Simulation summary

PBEsol run on Si: silicon with 1 B added and 2 Si removed, structure 0d16e6 finished: E_rel (start = 0) = -2.80 eV